{"compound": "β-trisilicon tetranitride", "system": "Ta_Si defect, charge 0, spin 1/2, about Cs symmetry, nucleus: Si with 4 N at 1.70 to 1.73 Å, 3.2 Å from the atom with the most spin", "method": "PBEsol on HSE06 geometries", "net spin within the atom's Voronoi cell [electrons]": 0.008}